We ran DFT-HSE06 on a near-interface dangling-bond defect on a Si atom bonded to three O atoms, in SiO₂ on the polar (0001)/(000-1) surfaces of 4H-SiC (4.6 Å into the amorphous SiO2 from interface 1, the Si face, (0001), of 4H-SiC against SiO2, total charge 0, reaction: Si• + H2S → Si-SH + H) (remark: one path at one site in one model; an end point may not be fully relaxed; not checked against measurements) and found that its energy of the transition state relative to the neutral dangling bond alone and H2S in the gas is 0.65 eV and its energy of the final state relative to the neutral dangling bond alone and H2S in the gas is 0.57 eV.
When a Si dangling bond (backed by three Si, a centre of the Pb family) near the interface of SiO₂ on Si(110) (0.9 Å into the Si from interface 1, total charge 0, reaction: Si• + H2S → Si-SH + H) is calculated with HISS (remark: one path at one site in one model; the bonds that change differ from those named; the released atom ends up bonded, not free; not checked against measurements), the energy of the transition state relative to the neutral dangling bond alone and H2S in the gas is 1.34 eV.